According to r²SCAN+rVV10, KIrTe2 (P-3m1) has a bulk modulus of 54 GPa, a G-modulus of 32 GPa and a Young's modulus of elasticity of 80 GPa.
At the r2SCAN meta-GGA level, Li3WO3N (R3m) shows a bulk modulus of 65 GPa, a G-modulus of 39 GPa and a Young's modulus of elasticity of 98 GPa.